We ran RPBE on a near-interface Si dangling bond with two Si neighbours and one O neighbour in La:HfO₂/SiO₂/Si(001) (0.5 Å into the Si from interface 1, the upper (001) face of Si against SiO2, total charge 0, reaction: Si• + H2 → Si-H + H) (remark: one path at one site in one model; may include a change elsewhere in the stack; the same calculation in HSE06 missed its lab check) and found that its reaction energy for infinitely separated reactants and products is 1.11 eV.